DFT results

- the aqueous cleavage of the Ge-O bond of GeCl(OH)2-OGeH3 (a cluster model of GeO2) by HF with H3O⁺, 3 further explicit waters, etchant at 1 mol/L, its parts already together, associative path: LC-ωPBE-D3(BJ)/SMD//B3LYP-D4 (remark: this method missed its lab check) ΔG‡(25 °C, largest rise from reactants or any earlier minimum) 44.5 kJ/mol, common logarithm of the transition-state theory (TST) rate per bond per second with 1 molar pre-associated etchant at 25 °C 5.0
- the aqueous cleavage of the W-O bond of WO2(OH)-OWO2OH (a cluster model of WO3) by H2O2 (keeping its O-O bond), 3 further explicit waters, etchant at 1 mol/L, a path on which the metal first binds the new group: PBE0-D3(BJ)/SMD//B3LYP-D4 (remark: this method missed its lab check; a lower path may exist; the metal has fewer neighbors than in many solids, so may react far more easily than its film; the metal may hold too few waters; ωB97M-V's barriers on metals are below measured ones; forms with a further bridge, which can be much lower, were left out) ΔG‡(25 °C, largest rise from reactants or any earlier minimum) 51.5 kJ/mol, log10 of the pseudo-first-order Eyring rate constant per bond in s⁻¹ at 25 °C and 1 mol/L etchant 3.8
- wet-etch step in which HF and H$_3$O⁺ in water jointly break the Si-O bond of the SiO$_2$ cluster model Si(OH)$_3$-OSiH$_3$, reactants plus 3 explicit H2O, preformed etchant complex conc. 1 M, associative mechanism, alt. to lowest path found: DLPNO-CCSD(T)/CBS//B3LYP-D4 plus ωB97M-V/SMD solvation (remark: this method missed its lab check) ΔG‡(25 °C, largest rise from reactants or any earlier minimum) 72.3 kJ/mol
- HF$_2$⁻ attack on cluster-modeled low-k organosilicate (Si(CH$_3$)$_3$-CH$_3$) in water with Si-C bond rupture, 1 M etchant, 3 more waters treated explicitly, direct channel with no intermediate adduct, distinct from the lowest-lying path found: PBE0-D3(BJ)/SMD//B3LYP-D4 (remark: this method missed its lab check) ΔG‡(25 °C, largest rise from reactants or any earlier minimum) 209.7 kJ/mol
- the aqueous cleavage of the Hf-N bond of Hf(OH)3-NHHf(OH)3 (a cluster model of the oxidised surface of a nitride of Hf) by H3PO4, 3 further explicit waters, etchant at 1 mol/L, a path on which the metal first binds the new group: LC-ωPBE-D3(BJ)/SMD//B3LYP-D4 (remark: this method missed its lab check; rough, as its top isn't a saddle; the metal has fewer neighbors than in many solids, so may react far more easily than its film; the metal may hold too few waters; ωB97M-V's barriers on metals are below measured ones; forms with a further bridge, which can be much lower, were left out) ΔG‡(25 °C, largest rise from reactants or any earlier minimum) 70.6 kJ/mol, log10 of the pseudo-first-order Eyring rate constant per bond in s⁻¹ at 25 °C and 1 mol/L etchant 0.4
- Si(CH$_3$)$_3$–OSiH$_3$ + H$_3$PO$_4$ (aqueous Si–O cleavage, low-k organosilicate cluster model), reactants plus 3 explicit H2O, etchant conc. 1 M, direct non-adduct route: ωB97M-V/SMD//B3LYP-D4 (remark: this method missed its lab check) ΔG‡(25 °C, largest rise from reactants or any earlier minimum) 104.7 kJ/mol, log10 of the pseudo-first-order Eyring rate constant per bond in s⁻¹ at 25 °C and 1 mol/L etchant -5.5, log_10 of the per-bond second-order Eyring rate constant (M⁻¹ s⁻¹) at 25 °C in the dilute limit -5.5
- aqueous TaO(OH)$_2$-OTaO(OH)$_2$ + HBr reaction (Ta–O cleavage, Ta$_2$O$_5$ cluster model), extra explicit H2O: 3, etchant: 1 mol/L, preassociated, pathway: metal binds incoming ligand first: LC-ωPBE-D3(BJ)/SMD//B3LYP-D4 (remark: this method missed its lab check; the metal has fewer neighbors than in many solids, so may react far more easily than its film; the metal may hold too few waters; ωB97M-V's barriers on metals are below measured ones; forms with a further bridge, which can be much lower, were left out) Gibbs energy of activation at 25 °C taken as the largest increase from the reactants or any preceding minimum on or off the reaction path 61.7 kJ/mol, common logarithm of the transition-state theory (TST) rate per bond per second with 1 molar pre-associated etchant at 25 °C 2.0
- aqueous oxidation of the Si-H bond of Si(SiH3)(PH2)(OH)-H (a cluster model of silicon with phosphorus) by H2O2, 3 more waters included explicitly, 1 mol dm⁻³ etchant, oxidation proceeds stepwise: r²SCAN-D4/SMD//B3LYP-D4 (remark: this method missed its lab check) ΔG‡(25 °C, largest rise from reactants or any earlier minimum) 65.3 kJ/mol, log10 of the pseudo-first-order Eyring rate constant per bond in s⁻¹ at 25 °C and 1 mol/L etchant 1.3
- Ge-H bond breaking on germanium with H2O as the attacking species (GeH(GeH$_3$)$_2$-H cluster, aq.), direct mechanism in pure water, no adduct, 3 extra explicit H2O: ωB97M-V/SMD//B3LYP-D4 (remark: this method missed its lab check; ωB97M-V's barriers for Ge and SiGe are far above those from measured etch rates) ΔG‡(25 °C, largest rise from reactants or any earlier minimum) 189.2 kJ/mol, log10(k$_{Eyring}$/s⁻¹) per bond at 25 °C in pure water -20.4
- the aqueous cleavage of the Si-Si bond of SiHF-Si on an edge of a ten-atom cage cut from silicon and capped with H, as on a (100) face (a cluster model of silicon) by HF, 3 further explicit waters, etchant at 1 mol/L, associative path: ωB97M-V/SMD//B3LYP-D4 (remark: this method missed its lab check; B3LYP-D4 and ωB97M-V disagree, so the saddle may be misplaced) ΔG‡(25 °C, largest rise from reactants or any earlier minimum) 71.7 kJ/mol, log10 of the pseudo-first-order Eyring rate constant per bond in s⁻¹ at 25 °C and 1 mol/L etchant 0.2, log_10 of the per-bond second-order Eyring rate constant (M⁻¹ s⁻¹) at 25 °C in the dilute limit 0.2
- the aqueous cleavage of the As-O bond of As(OH)2-OAs(OH)2 (a cluster model of the native oxide of a III-V compound of As) by H3PO4, 3 further explicit waters, etchant at 1 mol/L, direct path with no adduct: r²SCAN-D4/SMD//B3LYP-D4 (remark: this method missed its lab check) ΔG‡(25 °C, largest rise from reactants or any earlier minimum) 52.6 kJ/mol, log10 of the pseudo-first-order Eyring rate constant per bond in s⁻¹ at 25 °C and 1 mol/L etchant 3.6
- the aqueous cleavage of the Si-Si bond of Si(GeH3)(SiH3)(OH)-SiH3 (a cluster model of SiGe) by OH⁻, 3 further explicit waters, etchant at 1 mol/L, associative path: r²SCAN-D4/SMD//B3LYP-D4 (remark: this method missed its lab check) ΔG‡(25 °C, largest rise from reactants or any earlier minimum) 57.7 kJ/mol, log10 of the pseudo-first-order Eyring rate constant per bond in s⁻¹ at 25 °C and 1 mol/L etchant 2.7
- SiF-Si + OH⁻ reaction in water (Si-Si dimer bond cleavage, H-capped nine-atom Si(100) cage model of silicon), 3 added explicit waters, c(etchant) = 1 mol/L, along the associative path: ωB97M-V/C-PCM//B3LYP-D4 (remark: this method missed its lab check) ΔG‡(25 °C, largest rise from reactants or any earlier minimum) 40.0 kJ/mol, log10 of the pseudo-first-order Eyring rate constant per bond in s⁻¹ at 25 °C and 1 mol/L etchant 5.8
- Si–O bond cleavage in SiF$_3$-OSi(OH)$_3$ (SiO$_2$ cluster model) by HO$_2$⁻ in aqueous solution with the anion's O–O bond left intact, 1 M etchant, 3 more waters treated explicitly, associative channel, distinct from the lowest-lying path found: r²SCAN-D4/SMD//B3LYP-D4 (remark: this method missed its lab check; the vibrations don't confirm a saddle) ΔG‡(25 °C, largest rise from reactants or any earlier minimum) 50.1 kJ/mol
- aqueous hydrolysis of the silicon model compound Si(OH)$_2$F-SiH$_3$ at the Si-Si bond, associative mechanism, in pure water, 3 extra water molecules treated explicitly: DLPNO-CCSD(T)/CBS//B3LYP-D4 plus ωB97M-V/SMD solvation (remark: this method missed its lab check) ΔG‡(25 °C, largest rise from reactants or any earlier minimum) 98.3 kJ/mol, log10(k$_{Eyring}$/s⁻¹) per bond at 25 °C in pure water -4.4
- the aqueous cleavage of the Ge-O bond of Ge(OGeH3)(OH)2-OGeH3 (a cluster model of GeO2) by water, 3 further explicit waters, in pure water, an alternative to the lowest path found, associative path: LC-ωPBE-D3(BJ)/SMD//B3LYP-D4 (remark: this method missed its lab check) ΔG‡(25 °C, largest rise from reactants or any earlier minimum) 66.4 kJ/mol